Calculated properties

Lu3SeS (P4/nmm) by r²SCAN+D4 → elastic shear modulus 51 GPa, Young's modulus of elasticity 128 GPa
monoclinic ordered Sb₂Se₁.₅S₁.₅ (No. 11) by r²SCAN+rVV10 → elastic shear modulus 14 GPa, Young's modulus of elasticity 36 GPa